First-principles data

r2SCAN+SOC predicts that the (10-10) face of IrV3Zr2 (No. 194) (8.9-Å-thick slab) has a work function of 3.59 eV.
r2SCAN meta-GGA gives the (010) face of Co5CuPt6 (No. 65) (11.4-Å-thick slab) a work function of 5.07 eV.
optB88-vdW gives the (110) face of PPdRu (No. 216) (9.8-Å-thick slab) a work function of 4.87 eV.
DFT (PBEsol) predicts that the (100) face of CuFePd2 (No. 139) (7.8-Å-thick slab) has a work function of 4.80 eV.
r2SCAN meta-GGA gives the (110) surface of ScZr4Ru5 (P4/mmm) (9.1 Å film) a work function of 4.24 eV.
r2SCAN meta-GGA gives the (11-20) face of Cu2NiPd (No. 166) (5.2-Å-thick slab) a work function of 4.50 eV.
optPBE-vdW predicts that the (10-10) surface of ZrAgAl (P-62m) (11.7 Å film) has a work function of 3.90 eV.
r2SCAN+SOC gives the (100) face of AlGaPt2Sr (No. 119) (6.3-Å-thick slab) a work function of 3.69 eV.